monoclinic Ge3S2SeSn3Te3 (Cm) by MACE-MPA-0 (machine-learned potential) → bulk modulus 32 GPa